Computed values

VCrPt$_4$ (C2/m, #12), (100) surface, 12.6 Å thin film
functional: DFT (PBE)
remark: not the ground state
mean density of states in a window of roughly ±0.2 eV centred on E$_F$: 0.952 states/eV per atom
spin polarisation in the vicinity of the Fermi level: 20.29 %
largest local spin magnetic moment μ$_{spin}$: 2.993 Bohr magnetons

ordered TiSe$_{0.5}$S$_{0.5}$ (P-6m2, #187), (11-20) surface, 9.8 Å thin film
functional: vdW-DF-cx
mean density of states in a window of roughly ±0.2 eV centred on E$_F$: 0.794 states/eV per atom

FeSe (P6$_3$mc, #186), (10-10) surface, 6.8 Å thin film
functional: DFT (PBE)
remark: not the ground state
mean density of states in a window of roughly ±0.2 eV centred on E$_F$: 1.014 states/eV per atom
spin polarisation in the vicinity of the Fermi level: -26.29 %
largest local spin magnetic moment μ$_{spin}$: 1.710 Bohr magnetons

TaS$_2$ (R-3m, #166), 2D form, layer count 4
functional: WC
remark: doubtful: the differences between the cells may be largely numerical noise or rounding
mean density of states in a window of roughly ±0.2 eV centred on E$_F$: 0.481 states/eV per atom